Computed values

We ran DFT-LDA on Sc4MgZnGa2 [P4/mmm] (remark: doubtful: it includes the strain energy of another functional's geometry) and found that its alloy formation enthalpy from the Fm-3m parent compounds Sc<sub>2</sub>ZnGa and Sc<sub>2</sub>MgGa is 0.833 meV per atom.